{"compound": "amorphous In-Zn-O with In:Zn = 5:1", "system": "In atom (bonded to 6 O at 2.10 to 2.25 Å), defect-free, quenched sample 4", "method": "r²SCAN with semicore states", "remark": "such values missed their lab check, which had only other elements; a learned potential made the glass", "C_Q(¹¹⁵In) [MHz]": -163}
{"compound": "amorphous In-Ga oxide (In:Ga = 2:1)", "system": "In atom (bonded to 7 O at 2.06 to 2.52 Å), defect-free, quenched sample 7", "method": "r²SCAN with semicore states", "remark": "such values missed their lab check, which had only other elements; a learned potential made the glass", "C_Q(¹¹⁵In) [MHz]": -164}
{"compound": "a-InGaZnO (In:Ga:Zn = 4:1:1)", "system": "In atom (bonded to 6 O at 2.10 to 2.21 Å), defect-free, quenched sample 7", "method": "r²SCAN with semicore states", "remark": "such values missed their lab check, which had only other elements; a learned potential made the glass", "C_Q(¹¹⁵In) [MHz]": -96}
{"compound": "amorphous In-Ga-O with In:Ga = 3:1", "system": "In atom (bonded to 5 O and 1 H; to 5 O without the defect; 1.81 Å from the defect) at an O vacancy holding two H (charge 0; as two H on metals; the missing O was bonded to 3 In and 1 Ga; nearest metals Ga at 2.1 Å, In at 2.2 Å, In at 2.2 Å, In at 2.3 Å and In at 3.6 Å)", "method": "r2SCAN", "remark": "such values missed their lab check, which had only other elements; a learned potential made the glass", "C_Q(¹¹⁵In) [MHz]": 276, "ηQ": 0.80}